Calculated properties

hexagonal LaNiGe [P6₃/mmc] | r2SCAN+rVV10 | formation energy per atom -0.8 eV per atom